DFT results

[optB88-vdW] tetragonal As1 Bi1 Ca2 K2 [#99], +1.5% (001) biaxial strain: theoretical band gap Eg = 1.05 eV